Calculated properties

HCOOH adsorbed on Ru(10-15) with an O precoverage of 8.9 nm⁻² (1.35 nm² cell) was studied in RPBE//rev-vdW-DF2 (remark: the same calculation in rev-vdW-DF2 missed its lab check on clean surfaces; the search may have missed a lower arrangement of the layer), where its binding energy to the surface (negative if bound) equals -0.25 eV.
Within optB88-vdW//rev-vdW-DF2, (CH3)3CNH2 adsorbed on Ir(111) precovered with 3.1 acac per nm² (1.61 nm² cell, acac: acetylacetonate) (remark: the same calculation in rev-vdW-DF2 missed its lab check on clean surfaces; the layer rearranges into a higher form than its reference, and a lower one may exist; the layer has a lower arrangement that the search missed; the search may have missed a lower arrangement of the layer) is found to have a binding energy to the surface (negative if bound) of -0.44 eV.
Within r²SCAN+rVV10, HNMe2 adsorbed on fluorinated anatase TiO2(001), with 4.7 terminal F per nm² (coverage 0.78 per nm², intact) (remark: not checked against measurements; the real surface's reconstruction is left out) is found to have a ΔE_ads (negative means binding) of -1.63 eV.
MoO₂I₂ adsorbed on Mo(110) with an Al precoverage of 14.3 nm⁻² (1.12 nm² cell) was studied in rev-vdW-DF2 (remark: this method missed its lab check on clean surfaces; it may split as it lands), where its binding energy to the surface (negative if bound) equals -4.14 eV and its change in adsorption energy relative to the clean surface (positive = weaker binding) equals 2.13 eV.